Calculated properties

C2ClNO in P-1, at 0.5 GPa
functional: HSE06+D3
calculated energy band gap: 5.04 eV

RbInBiH (rubidium indium bismuth hydride) in P3m1
functional: r²SCAN
calculated direct band gap: 0.243 eV

Rb2ZnGeSe4 in P42/mcm
functional: r²SCAN
conduction-band effective mass: 0.55 m_0

Al2LaSi2 (aluminum lanthanum silicide) in P4/mmm
functional: PBEsol
remark: doubtful
density of states within about 0.2 eV of the Fermi energy: 0.455 states/eV per atom

Ta-Cu compound Ta2Cu in Fmmm
functional: PBEsol
density of states within about 0.2 eV of the Fermi energy: 0.710 states/eV per atom
average band velocity magnitude at E_F: 4.893 10⁵ m/s

Pd3In in Pm-3m
functional: HSE06
calculated energy band gap: 0.00 eV

Ti-Ag-Au-In compound Ti8AgAuIn6 in I4/mmm
functional: MACE-MPA-0 (machine-learned potential)
lowest ω_opt(Γ) (< 0 if imaginary): 53.42 cm-1

Nb-Ir compound Nb5Ir in C2/m
functional: HSE06
E_f: -0.33 eV/atom

Mg3Mn3Se2Te4 in P3m1
functional: TASK
hole conductivity effective mass (directional harmonic mean): 0.409 m_0
highest spin magnetic moment among all atomic sites: 4.495 μ_B

In5AlP5Sb in P3m1, +2% uniaxial strain along [1-100]
functional: r²SCAN
average Poisson strain: -0.550 %

Pd-Bi compound Pd5Bi in Cmme
functional: PBEsol
density of states within about 0.4 eV of the Fermi energy: 0.795 states/eV per atom
shear modulus (VRH average): 41.42 GPa
aggregate Young's modulus Y (VRH): 114.8 GPa
VRH Poisson's ratio: 0.385
longitudinal wave velocity of the polycrystalline aggregate: 4.158 km/s
polycrystalline transverse sound velocity: 1.797 km/s

MnAu5Sb (manganese gold antimonide) in P4/mmm
functional: r²SCAN
lowest ω_opt(Γ) (< 0 if imaginary): 46.65 cm-1